Computed values

| Formula | Symmetry | System | Method | Remark | Isotropic ²⁹Si hyperfine coupling a [MHz] | Axial ²⁹Si hyperfine coupling b (A∥ = a + 2b) [MHz] |
|---|---|---|---|---|---|---|
| β-silicon nitride | - | pair made of Si-site C and Si-site Mg, charge -1, spin 1/2, about C1 symmetry, nucleus: Si with 4 N at 1.68 to 1.75 Å, 3.25 Å from the atom with the most spin | PBEsol on HSE06 geometries | the isotropic part lacks core polarization | 11.4 | -0.68 |
| 4H-silicon carbide | P6_3mc | Si-site Au, 4H polytype, charge -2, spin 1/2, on the hexagonal site of Si, about Cs symmetry, nucleus: Si with 4 C at 1.80 to 1.90 Å, 3.12 Å from the atom with the most spin, mean of 2 alike | HSE06 | the isotropic part lacks core polarization | -10.0 | -0.76 |
| silicon (Si) | - | pair made of a substitutional Sn impurity and a Cu interstitial defect, charge 0, spin 1/2, about C2v symmetry, nucleus: Si with 4 Si at 2.36 to 2.39 Å and 1 Cu at 2.44 Å, 2.44 Å from the atom with the most spin, mean of 2 alike | DD-PBE0 on HSE06 geometries | probably depends on the cell's size; the isotropic part lacks core polarization | -25.7 | 0.26 |